Calculations on a neutral missing vanadium atom in V2NbC2 [R-3m] (35-site supercell, all Δμ = 0 relative to the elemental phases) with HSE06 (remark: doubtful: it includes the strain energy of another functional's geometry) yield an energy of formation of 4.30 eV.

Calculations on a neutral Ti vacancy (11-fold site) in Ti6CoSe2 [P31m] (27-atom cell, from the pure elements) with r2SCAN+rVV10 (remark: doubtful: it includes the strain energy of another functional's geometry) yield an energy of formation of 1.88 eV.

With PBEsol, we obtain for neutral antisite Zr on the Hf sublattice (8-fold site) in ZrTiHf2O8 [I-4] (48-site supercell, all Δμ = 0 relative to the elemental phases) an energy of formation of 0.09 eV.

With r2SCAN, we obtain for a neutral missing Ru atom in Ru2ScP2 [I4/mmm] (25-site supercell, all Δμ = 0 relative to the elemental phases) an energy of formation of 1.56 eV.

With MS-PBEl, we obtain for a neutral missing Ni atom in NiIr9Ru2 [P4/mmm] (48-site supercell, all Δμ = 0 relative to the elemental phases) (remark: doubtful: it includes the strain energy of another functional's geometry) an energy of formation of 2.02 eV.

With HSE06, we obtain for neutral antisite N on the C sublattice (site 4 of 6) in Nb2Ti5C6N [P1] (28-site supercell, all Δμ = 0 relative to the elemental phases) (remark: doubtful: it includes the strain energy of another functional's geometry) an energy of formation of -1.35 eV.

With HSE06, we obtain for a neutral missing Lu atom in WLuO4Cl [P-1] (42-site supercell, all Δμ = 0 relative to the elemental phases) (remark: doubtful: it includes the strain energy of another functional's geometry) an energy of formation of 13.55 eV.

Calculations on a neutral missing Pd atom in tetragonal palladium(II) oxide (oxygen-rich, 32 atoms/cell) with MACE-MPA-0 (machine-learned potential) yield an energy of formation of 0.19 eV.

With N12, we obtain for a neutral missing S atom (site 2 of 3) in BaSbGaS4 [P21/m] (28-site supercell, all Δμ = 0 relative to the elemental phases) (remark: doubtful: it includes the strain energy of another functional's geometry) an energy of formation of 1.70 eV.

Calculations on a neutral missing As atom (site 1 of 4) in Al2Ga3PAs4 [P1] (30-site supercell, all Δμ = 0 relative to the elemental phases) with r2SCAN yield an energy of formation of 4.27 eV.

With r2SCAN, we obtain for a neutral Mg vacancy in MgZr2Al [I4/mmm] (32-atom cell, from the pure elements) an energy of formation of 1.71 eV.

Calculations on neutral antisite Sb on the In sublattice (site 2 of 3) in Al2In5Sb7 [P1] (42-site supercell, all Δμ = 0 relative to the elemental phases) with r2SCAN (remark: doubtful) yield an energy of formation of 1.68 eV.

Calculations on a neutral Pd-on-Pt antisite (next to 4 Pd and 8 Pt) in Pt6PdNi [P4/mmm] (32-atom cell, from the pure elements) with MACE-MPA-0 (machine-learned potential) yield an energy of formation of -0.06 eV.

Calculations on a neutral Nb vacancy (site 4 of 4) in Nb15In [Pm-3m] (32-atom cell, In-rich) with N12 (remark: doubtful: it includes the strain energy of another functional's geometry) yield an energy of formation of 2.93 eV.

Calculations on neutral antisite Ni on the N sublattice in NiLa2N2 [I4/mmm] (25-site supercell, all Δμ = 0 relative to the elemental phases) with r2SCAN+rVV10 yield an energy of formation of 4.61 eV.

Calculations on a neutral missing La atom in Sn4Au3AgLa2 [P-4m2] (30-site supercell, all Δμ = 0 relative to the elemental phases) with HSE06 (remark: doubtful: it includes the strain energy of another functional's geometry) yield an energy of formation of 4.00 eV.

Calculations on a neutral missing Ba atom in InPtBa2O6 [Fm-3m] (30-site supercell, all Δμ = 0 relative to the elemental phases) with MACE-MPA-0 (machine-learned potential) yield an energy of formation of 7.69 eV.

Calculations on a neutral missing O atom (3-fold site) in ZrLaBa2O6 [C2/m] (30-site supercell, all Δμ = 0 relative to the elemental phases) with r2SCAN yield an energy of formation of -0.34 eV.

With MACE-MPA-0 (machine-learned potential), we obtain for a neutral Si vacancy (site 3 of 11) in Sn2GeSi11 [Cm] (42-atom cell, from the pure elements) an energy of formation of 1.33 eV.

Calculations on a neutral missing Ga atom (next to 1 Ga and 3 S) in a sheet of Ga2TeS (48-site supercell, all Δμ = 0 relative to the elemental phases) with r2SCAN+SOC (remark: doubtful: it includes the strain energy of another functional's geometry) yield an energy of formation of 2.75 eV.

Calculations on a neutral missing In atom (site 3 of 6) in AlIn6As2Sb5 [Cm] (42-site supercell, all Δμ = 0 relative to the elemental phases) with r2SCAN yield an energy of formation of 2.61 eV.

With BEEF-vdW, we obtain for a neutral Si interstitial in Ge5Si4C [Cm] (30-atom cell, from the pure elements) (remark: doubtful: it includes the strain energy of another functional's geometry) an energy of formation of -0.82 eV.

With PBEsol, we obtain for a neutral S vacancy (next to 1 Bi and 2 Sb) in a sheet of Bi2Sb2S3Te3 (20-atom cell, from the pure elements) an energy of formation of 1.18 eV.

With HSE06, we obtain for neutral O in an interstitial position in cubic cesium manganese chloride (30-site supercell, all Δμ = 0 relative to the elemental phases) (remark: doubtful: it includes the strain energy of another functional's geometry) an energy of formation of 1.29 eV.

With r2SCAN+rVV10, we obtain for a neutral V vacancy in Ti2VCN2 [I4mm] (30-atom cell, from the pure elements) (remark: doubtful: it includes the strain energy of another functional's geometry) an energy of formation of 2.30 eV.

Calculations on a neutral missing Ta atom (site 1 of 3) in W3Ta3C2N4 [P3m1] (48-site supercell, all Δμ = 0 relative to the elemental phases) with r2SCAN+SOC (remark: doubtful: it includes the strain energy of another functional's geometry) yield an energy of formation of 3.13 eV.

With PBEsol, we obtain for neutral antisite S on the Se sublattice in Sn2Pb2S3Se [P4mm] (32-site supercell, all Δμ = 0 relative to the elemental phases) an energy of formation of -0.05 eV.

Calculations on a neutral Zn vacancy (next to 2 Zn) in Sr3Zn3Al [P-1] (28-atom cell, from the pure elements) with PET-OMat-S (machine-learned potential) yield an energy of formation of 0.66 eV.

With MS1, we obtain for a neutral missing S atom (site 1 of 5) in TaZr2Hf2S10 [P-3m1] (45-site supercell, all Δμ = 0 relative to the elemental phases) (remark: doubtful: it includes the strain energy of another functional's geometry) an energy of formation of 3.33 eV.

With rev-vdW-DF2, we obtain for a neutral Sn-on-S antisite (next to 5 Pb) in Pb3SnS4 [Amm2] (24-atom cell, from the pure elements) an energy of formation of 3.14 eV.

With PBEsol, we obtain for a neutral missing N atom (next to 1 In, 3 Sc and 2 Y) in In3Sc3Y2N8 [Cmm2] (32-site supercell, all Δμ = 0 relative to the elemental phases) an energy of formation of 3.22 eV.

With SG4, we obtain for neutral Kr in an interstitial position in PtLa3Si3 [P-1] (28-site supercell, all Δμ = 0 relative to the elemental phases) (remark: doubtful: it includes the strain energy of another functional's geometry) an energy of formation of 4.28 eV.